Cu3F2O6Se2 (space group C2/m) by r²SCAN+rVV10 => valence band DOS mass 19 m_0, 300 K effective density of valence-band states NV 2.1e+21 cm⁻³, energy separation to the next valence band of the same spin 0.00 eV
TlYBr4 (space group C2/m) by r²SCAN+rVV10 => valence band DOS mass 1.4 m_0, 300 K effective density of valence-band states NV 4.3e+19 cm⁻³, VB1–VB2 splitting 0.51 eV
CaCdI4 (space group C2/m) by r²SCAN+rVV10 => valence band DOS mass 2.6 m_0, 300 K effective density of valence-band states NV 1.1e+20 cm⁻³, VB1–VB2 splitting 0.01 eV
C12H32Er2O22 (space group P-1) by r²SCAN+rVV10 => valence band DOS mass 7.7 m_0, 300 K effective density of valence-band states NV 5.3e+20 cm⁻³, VB1–VB2 splitting 0.01 eV